We ran HSE on a Ru interstitial defect (Ru_i) in elemental silicon (Si) (charge +1, spin 1/2, about D2d symmetry, nucleus: Si with 4 Si at 2.35 Å, 5.95 Å from the atom with the most spin, mean of 4 alike) and found that its net spin on the atom (in its Voronoi cell) is 0.005 electrons and its net p spin on the atom (in its PAW sphere) is 0.002 electrons.
We ran r²SCAN on HSE06 geometries on a vacancy of C next to a vacancy of Si in 3C-SiC [F-43m] (3C polytype, charge -1, spin 1/2, about Cs symmetry, nucleus: C with 4 Si at 1.88 to 1.91 Å, 2.94 Å from the atom with the most spin, mean of 2 alike) and found that its net spin on the atom (in its Voronoi cell) is 0.035 electrons.
When the C-vacancy pair (C_O–Va_O) in baddeleyite-type hafnium dioxide (charge +1, spin 1/2, on the O site with 4 Hf at a mean 2.20 Å and the O site with 3 Hf at a mean 2.08 Å, about C1 symmetry, nucleus: Hf with 6 O at 2.05 to 2.28 Å and 1 C at 2.37 Å, 2.37 Å from the atom with the most spin) is calculated with PBEsol on HSE06 geometries (remark: this charge is never the stable one), the net spin on the atom (in its Voronoi cell) is 0.027 electrons.
When a Hf substitutional on Si (Hf_Si) in beta-trisilicon tetranitride (charge -1, spin 1/2, about Cs symmetry, nucleus: Si with 4 N at 1.65 to 1.75 Å, 3.06 Å from the atom with the most spin, mean of 2 alike) is calculated with HSE, the net spin on the atom (in its Voronoi cell) is 0.015 electrons, the net s spin on the atom (in its PAW sphere) is 0.007 electrons, the net p spin on the atom (in its PAW sphere) is 0.008 electrons and the net d spin on the atom (in its PAW sphere) is 0.001 electrons.
When an oxygen divacancy (Va_O–Va_O) in α-quartz silicon dioxide (charge +1, spin 1/2, about C1 symmetry, nucleus: Si with 4 O at 1.61 to 1.62 Å, 3.07 Å from the atom with the most spin) is calculated with DD-PBE0 on HSE06 geometries (remark: this charge is never the stable one), the net spin on the atom (in its Voronoi cell) is 0.006 electrons.